Q: What does DFT-r2SCAN give for monoclinic LaBiOS$_{2}$?
A: The shear modulus is 25 GPa and the Young's modulus is 64 GPa.

Task: estimate the DFT-r2SCAN result for MgZnSiO$_{4}$ (Pnma, #62).
Answer: shear modulus 47 GPa and Young's modulus 127 GPa

Task: estimate the DFT-HSE06 result for SrAg2SiSe4 (I222).
Answer: theoretical band gap 0.97 eV

Task: estimate the DFT-r2SCAN result for V$_{3}$Te (Pm$\bar{3}$n, #223).
Answer: shear modulus 107 GPa and Young's modulus 270 GPa